crystal & case & theory & remark & result \\
\hline
clean m-HfO$_{2}$(001) & surface O atom (bonded to 2 Hf, and to Cl of the adsorbate; 0.1 Å above the adsorbate-free surface's top heavy atom) beside intact adsorbed Cl2, adsorbate coverage of 0.95 per nm² & r2SCAN on r2SCAN+rVV10 geometries & the surface is metastable, as it has a lower form; partly dissociated, with a bond stretched by over 18%; at best metastable, as a reacted form is lower; a bond of the surface opens & Bader charge of O (ground state) -1.01 e; Bader charge of O (with the core hole, counting its charge) -0.67 e \\
reaction SiH2I2* → SiH2I* + I* on Si-terminated tetragonal MoSi2(112) precovered with 3.6 (Cp) per nm² & periodic surface cell of 1.65 square nanometres & RPBE//rev-vdW-DF2 & the layer rearranges into a higher form than its reference, and a lower one may exist; the search may have missed a lower arrangement of the layer; the clean surface's cell may differ in width & energy of the transition state less that on the clean surface, both relative to the gas 1.88 eV \\
(0001) surface of β-Si$_{3}$N$_{4}$ covered with NH$_{2}$ (6.0 nm⁻²) and NH (6.0 nm⁻²) & reaction N-Ti(NH2)2(NMe2)* + NH3 → N-Ti(NH2)3* + HNMe2 (co-reactant's ligand exchange; following N-H* + Ti(NMe2)4 → N-Ti(NMe2)3* + HNMe2 and then N-Ti(NMe2)3* + NH3 → N-Ti(NH2)(NMe2)2* + HNMe2 and then N-Ti(NH2)(NMe2)2* + NH3 → N-Ti(NH2)2(NMe2)* + HNMe2; the grafted Ti is bonded to one NH of the surface), computational cell spanning 1.50 nm^2 & transition-state theory on rev-vdW-DF2//r2SCAN+rVV10 & r2SCAN+rVV10 missed its lab check on barriers & log10 of the rate of crossing the barrier in s⁻¹ (from the gas at 1 Torr, per free site, 100 °C) -4.4; log10 of the rate of crossing the barrier in s⁻¹ (from the gas at 1 Torr, per free site, 200 °C) -3.0; log10 of the rate of crossing the barrier in s⁻¹ (from the gas at 1 Torr, per free site, 300 °C) -2.1; log10 of the rate of crossing the barrier in s⁻¹ (from the gas at 1 Torr, per free site, 400 °C) -1.4; log10 of the rate constant of crossing the barrier in s⁻¹ (from the adsorbed state, 100 °C) 1.7; log10 of the rate constant of crossing the barrier in s⁻¹ (from the adsorbed state, 200 °C) 4.1 \\
gaseous Fe(CO)4 & name: tetracarbonyliron & binary-encounter-Bethe (BEB) theory on Hartree-Fock orbitals with an ωB97M-V threshold & not checked against measurements; a ground state's spin is unsure & total electron-impact ionization cross section at 8 eV 0.0200 Å²; total electron-impact ionization cross section at 10 eV 0.432 Å²; total electron-impact ionization cross section at 12 eV 0.863 Å²; total electron-impact ionization cross section at 15 eV 1.44 Å²; total electron-impact ionization cross section at 20 eV 2.91 Å² \\
interstitial H near the interfaces of the Si(001)/SiO$_{2}$/HfO$_{2}$ stack & in a-SiO$_{2}$ at a distance of 1.3 Å from interface 1, where the upper Si(001) surface meets SiO$_{2}$, attached to 1 Si when q = +1 and 1 Si when q = -1 & HSE & one site in one model; its rebonding leaves an atom further out short of a bond; not converged with the cell's size; this method missed its lab check & effective correlation energy U (charge 0) -0.25 eV \\
splitting of adsorbed SiH$_{3}$Cl into adsorbed SiH$_{3}$ and one chlorine adatom on Si-terminated TaSi$_{2}$(10$\bar{1}$2) with silicon predeposited at an areal density of 11.8 atoms/nm² & periodic surface cell of 1.53 square nanometres & optB88-vdW//rev-vdW-DF2 & the same calculation in rev-vdW-DF2 missed its lab check on clean surfaces' barriers; it binds differently on the clean surface & energy of the transition state less that on the clean surface, both relative to the gas 0.50 eV \\
the reaction CH3CH2CH2* → CH3CH2CH* + H* on Al-terminated Ni2Al3(10-11) & - & harmonic transition-state theory on r2SCAN+rVV10//rev-vdW-DF2 & the same calculation in rev-vdW-DF2 missed its lab check on barriers & log10 of the forward rate constant in s⁻¹ (200 °C) -1.6; log10 of the forward rate constant in s⁻¹ (300 °C) 0.9; log10 of the forward rate constant in s⁻¹ (400 °C) 2.7; log10 of the backward rate constant in s⁻¹ (300 °C, per site at unit coverages) 0.6 \\
amorphous InGaZnO$_{4}$ surface with 6.9 OH groups per nm² & band of the torsion of OH bonded to Ga (one mode per cell) at the reacting site after the step O-HfCl3* + H2O → O-HfCl2(OH)* + HCl (earlier: HfCl4 binds at O-H and loses Cl as HCl), slab model with a cell area of 1.2 nm² & GGA-PBEsol & not checked against measurements; one small patch, and a learned potential made the glass; other bonds also changed, which the equation doesn't show; the product may have lower forms & infrared intensity (per cell, field normal to the surface) 18 km/mol \\